compound, symmetry, system, theory, result
L21 MgNi2Sn, -, -, G0W0 from r2SCAN, G0W0 electron lifetime at 2 eV 9.1 fs; electron IMFP at 2 eV (G0W0) 6.9 nm; electron IMFP at 5 eV (G0W0) 3.2 nm; G0W0 hole lifetime at 2 eV 2.7 fs; G0W0 hole inelastic mean free path at 2 eV 0.323 nm
1T-RhTe2, -, -, G0W0 from r2SCAN, G0W0 electron lifetime at 2 eV 9.3 fs; electron IMFP at 2 eV (G0W0) 6.8 nm; electron IMFP at 5 eV (G0W0) 2.9 nm; G0W0 hole lifetime at 2 eV 4.7 fs; G0W0 hole inelastic mean free path at 2 eV 1.33 nm
Ta3SiN2, P63/mmc, start: r²SCAN, G0W0 from r2SCAN, G0W0 electron lifetime at 2 eV 5.1 fs; electron IMFP at 2 eV (G0W0) 2.4 nm; G0W0 hole lifetime at 2 eV 6.4 fs; G0W0 hole inelastic mean free path at 2 eV 2.3 nm; electron IMFP at 5 eV (G0W0) 0.7 nm
Au3Cd, Pm-3m, -, G0W0 from r2SCAN, G0W0 electron lifetime at 2 eV 17.3 fs; electron IMFP at 2 eV (G0W0) 20.8 nm; electron IMFP at 5 eV (G0W0) 5.5 nm; G0W0 hole lifetime at 2 eV 19.4 fs; G0W0 hole inelastic mean free path at 2 eV 12.6 nm
Ca3Pd2, I4/mmm, -, G0W0 from r2SCAN, G0W0 electron lifetime at 2 eV 4.8 fs; electron IMFP at 2 eV (G0W0) 1.8 nm; electron IMFP at 5 eV (G0W0) 0.4 nm; G0W0 hole lifetime at 2 eV 8.0 fs; G0W0 hole inelastic mean free path at 2 eV 2.7 nm
SrBi2, Cmcm, start: r²SCAN, G0W0 from r2SCAN, G0W0 electron lifetime at 2 eV 8.2 fs; electron IMFP at 2 eV (G0W0) 5.9 nm; G0W0 hole lifetime at 2 eV 5.7 fs; G0W0 hole inelastic mean free path at 2 eV 2.8 nm; electron IMFP at 5 eV (G0W0) 1.3 nm
AgAl3, Pmmn, -, G0W0 from r2SCAN, G0W0 electron lifetime at 2 eV 13.8 fs; electron IMFP at 2 eV (G0W0) 17.6 nm; electron IMFP at 5 eV (G0W0) 3.6 nm; G0W0 hole lifetime at 2 eV 11.9 fs; G0W0 hole inelastic mean free path at 2 eV 13.0 nm
LiPdSn, P4/nmm, -, G0W0 from r2SCAN, G0W0 electron lifetime at 2 eV 3.8 fs; electron IMFP at 2 eV (G0W0) 3.5 nm; electron IMFP at 5 eV (G0W0) 1.5 nm; G0W0 hole lifetime at 2 eV 6.2 fs; G0W0 hole inelastic mean free path at 2 eV 3.0 nm